Compound  Space group  Theory  Theoretical band gap [eV]
NiAg$_{18}$N$_6$Se$_5$O$_{18}$  P3  hybrid DFT (HSE06)  1.01
Pb$_{16}$Zn$_4$Ti$_3$GeNb$_8$O$_{48}$  Cm  G0W0 with spin-orbit coupling  3.30
SnIn$_2$Se$_4$  Pnma  HSE06 with spin-orbit coupling  1.04
MoAl$_{35}$N$_{36}$  P3m1  hybrid DFT (HSE06)  1.84